formula	space group	case	theory	CRTA Seebeck coefficient α at a p-type carrier density of 10²⁰ cm⁻³ and 300 K [μV K⁻¹]	conductivity effective mass at a hole concentration of 10²⁰ cm⁻³ and 300 K [m₀]	p-type N_v*K* at 300 K and a carrier density of 10²⁰ cm⁻³	peak thermoelectric power factor (PF) for holes at 300 K with a constant relaxation time of 10 fs [μW/(cm K²)]	maximum p-type power factor along the best axis at 300 K (τ = 10 fs) [μW/(cm K²)]	p-type power factor anisotropy at 300 K (best-axis peak over worst-axis value at the same doping)
tetragonal Cu2BaO2	#141	temperature: 300, bands: hse06, doping: 20	Boltzmann transport at a constant relaxation time (r2SCAN's bands fitted to HSE06's, with spin-orbit coupling)	209	1.99	1.2	6.8	15.1	5.7